Computed values

Crystal	Space group	System	Functional	Remark	Result
hexagonal InB2N3	P63/m	-	r2SCAN+rVV10	-	atomic volume 11 Å³/atom
FeMn3Ni3	R3m	-0.8% uniaxial strain along [0001]	MEAM (force field)	-	atomic volume 12 Å³/atom
La2Co4SiGeN2	Amm2	no spin	GGA-PBEsol	-	atomic volume 14 Å³/atom
cubic NbAgCu4	F-43m	-	PET-OMat-S (machine-learned potential)	-	VRH shear modulus G 62.90 GPa; Young's modulus (Voigt–Reuss–Hill average) 165.0 GPa; C11 211.0 GPa; C12 113.6 GPa; C44 74.68 GPa; Poisson's ratio (Voigt–Reuss–Hill average) 0.312
CuNb	Pm-3m	-	GGA-PBEsol	-	bulk modulus B_0 186 GPa
CsCd4Bi3	P4/mmm	-	TM	-	calculated VBM–CBM gap 0.0 eV
orthorhombic Cu2MgCl4	Aem2	at 1.5 GPa	PET-MAD-S 1.6 (machine-learned potential)	-	atomic volume 21 Å³/atom
cubic HfFePb2O6	Fm-3m	-	GGA-PBEsol	doubtful	atomic volume 12 Å³/atom
trigonal Mn2Fe3Tl4	P-3m1	at 12 GPa	HSE06 hybrid DFT	-	density of states N(E) averaged over approximately E_F ± 0.2 eV 0.301 states/eV per atom; spin polarisation near the Fermi level -20.72 %; maximum local spin moment 4.086 μB
trigonal MgHg5S2Te4	P3m1	-	GGA-PBEsol	-	mass density 7.101 g/cm3; mean nearest-neighbour (NN) spacing 2.692 Å; lattice parameter along the a axis 4.452 Å; c-axis lattice parameter 21.82 Å; average of the 4 shortest interatomic distances from the Mg site 2.761 Å
CH3GeNO	Pnma	-	PET-OMat-S+D3(BJ) (machine-learned potential)	-	atomic volume 13 Å³/atom
trigonal Sr3RuFe2O9	P-3m1	+1% biaxial strain in the (11-20) plane, other dimensions held	GGA-PBEsol	-	density of states N(E) averaged over approximately E_F ± 0.4 eV 0.391 states/eV per atom; spin polarisation near the Fermi level 24.55 %; maximum local spin moment 2.827 μB; strain energy per atom 2.497 meV/atom; mean biaxial stress (tension positive) 3.758 GPa